Calculations on hexagonal KSrSb [P63/mmc] with rev-vdW-DF2 (remark: doubtful: it includes the strain energy of another functional's geometry) yield a formation energy from the elements of -0.83 eV atom⁻¹.
Calculations on tetragonal Y3RuNi2 [P4/mmm] with DFT (r2SCAN) yield a formation energy from the elements of -0.37 eV atom⁻¹.